Within r2SCAN, Zn$_2$Si [Fm$\bar{3}$m] is found to have a unit cell dimension a of 5.841 Å, a calculated density of 5.295 g cm⁻³, a mean distance to the closest neighbouring atom of 2.529 Å and a mean nearest-neighbour (NN) distance of zinc for a coordination number of 4 of 2.529 Å.